First-principles data

Ba5Cs2Nb6O21 (space group R-3m) by DFT-r2SCAN -> cell volume per atom 15.6 Å³ per atom
Au2In6Ni (space group P-3m1) by DFT-r2SCAN -> cell volume per atom 22.1 Å³ per atom